{"compound": "Al5Mg2", "space_group": "I4/mmm", "system": "+2.4% uniaxial strain along [110]", "method": "MEAM (force field)", "volume per atom [Å3/atom]": 18.5}
{"compound": "Hf2N4NbTi", "space_group": "Pmmm", "system": "+2% biaxial strain in the (100) plane", "method": "DFT (PBEsol)", "volume per atom [Å3/atom]": 11.0}